| Compound | System | Theory | Remark | Result |
|---|---|---|---|---|
| interstitial O near the interface of Al2O3 on Ge(001) | 1.5 Å into the Ge from interface 2, the lower (001) face of Ge against Al2O3, bonded to 2 Ge at charge 0, bonded to 1 Al + 2 Ge at charge -2 | DFT-HSE06 | one site in one model; one charge is only metastable; not converged with the cell's size; this method missed its lab check | ε(0/-1) − E_VBM, Ge 1.24 eV; (0/-1) charge transition level below the CBM of Ge -0.58 eV; thermodynamic transition level ε(0/-1) relative to the valence band maximum of amorphous Al2O3 3.50 eV; (0/-1) charge transition level below the CBM of amorphous Al2O3 1.94 eV; ε(0/-2) − E_VBM, Ge 0.90 eV; (0/-2) charge transition level below the CBM of Ge -0.24 eV |
| substitutional N on the Ge site with added H near the GeO2/Ge(001) interface | 4.0 angstroms inside the germanium from interface 1 | TASK | one site in one model; the same calculation in HSE06 missed its lab check | ε(0/-2) − E_VBM, Ge 0.38 eV |